Computed values

Mg4Ag3In (space group P4/mmm), neutral In monovacancy, 64-atom cell, from the pure elements by MS-PBEl (remark: doubtful: it includes the strain energy of another functional's geometry) -> defect formation energy 0.45 eV